Calculated properties

Cd₅SeTe₄ (100) (I4̄m2), 6.8 Å film by PBEsol+D3 => electron affinity χ 3.9 eV
CdZn₃S₃Te (010) (Cm), 4.0 Å film by DFT (PBEsol) => electron affinity χ 3.2 eV